First-principles data

compound	space group	method	result
Sr2Ni12Ge7	P-6	DFT-r2SCAN	distance between the nearest nickel and germanium atoms 2.28 Å; distance between the nearest strontium and germanium atoms 3.09 Å; distance between the nearest strontium and nickel atoms 3.09 Å
Gd5O4(SeO3)2Br3	C2/m	DFT-r2SCAN	distance between the nearest selenium and oxygen atoms 1.67 Å; distance between the nearest gadolinium and oxygen atoms 2.24 Å; distance between the nearest gadolinium and bromine atoms 3.02 Å
NaLaCoWO6	P21	r²SCAN+U	distance between the nearest tungsten and oxygen atoms 1.81 Å; distance between the nearest cobalt and oxygen atoms 2.06 Å; distance between the nearest lanthanum and oxygen atoms 2.39 Å; distance between the nearest sodium and oxygen atoms 2.39 Å
TlPbGaS3	Cmcm	r²SCAN+rVV10	distance between the nearest gallium and sulfur atoms 2.24 Å; distance between the nearest lead and sulfur atoms 2.94 Å; distance between the nearest thallium and sulfur atoms 3.22 Å
Na4In3RuO8	R-3m	DFT-r2SCAN	distance between the nearest ruthenium and oxygen atoms 2.12 Å; distance between the nearest indium and oxygen atoms 2.19 Å; distance between the nearest sodium and oxygen atoms 2.40 Å
BaIrCuGa	R3m	DFT-r2SCAN	distance between the nearest iridium and gallium atoms 2.52 Å; distance between the nearest copper and gallium atoms 2.56 Å; distance between the nearest barium and copper atoms 3.06 Å
RbBeScS3	Cmcm	DFT-r2SCAN	distance between the nearest beryllium and sulfur atoms 2.09 Å; distance between the nearest scandium and sulfur atoms 2.57 Å; distance between the nearest rubidium and sulfur atoms 3.35 Å
Sr2CaWO6	Pmmn	DFT-r2SCAN	distance between the nearest tungsten and oxygen atoms 1.88 Å; distance between the nearest calcium and oxygen atoms 2.23 Å; distance between the nearest strontium and oxygen atoms 2.60 Å
PmTeCl	P4/nmm	r²SCAN+rVV10	distance between the nearest promethium and chlorine atoms 2.95 Å; distance between the nearest promethium and tellurium atoms 3.23 Å
HgIn2Se3S	P1	r²SCAN+rVV10	distance between the nearest indium and sulfur atoms 2.48 Å; distance between the nearest mercury and sulfur atoms 2.58 Å; distance between the nearest indium and selenium atoms 2.59 Å
LaNpSn6	P4/mmm	DFT-r2SCAN	distance between the nearest neptunium and tin atoms 3.31 Å; first-neighbor distance r(Sn–Sn) 3.31 Å; distance between the nearest lanthanum and tin atoms 3.37 Å
LaMg2Sb2	P-3m1	r²SCAN+rVV10	distance between the nearest magnesium and antimony atoms 2.82 Å; distance between the nearest lanthanum and antimony atoms 3.32 Å
SrPaCl6	R-3	r²SCAN+rVV10	distance between the nearest protactinium and chlorine atoms 2.65 Å; distance between the nearest strontium and chlorine atoms 2.89 Å
MgNi8	I4/mmm	DFT-r2SCAN	first-neighbor distance r(Ni–Ni) 2.41 Å; distance between the nearest magnesium and nickel atoms 2.54 Å
Zr4MoAu3	P4/mmm	DFT-r2SCAN	distance between the nearest zirconium and molybdenum atoms 2.86 Å; distance between the nearest zirconium and gold atoms 2.95 Å
Nb4FeBi2	I4/mcm	DFT-r2SCAN	first-neighbor distance r(Fe–Fe) 2.45 Å; distance between the nearest niobium and iron atoms 2.63 Å; distance between the nearest niobium and bismuth atoms 2.96 Å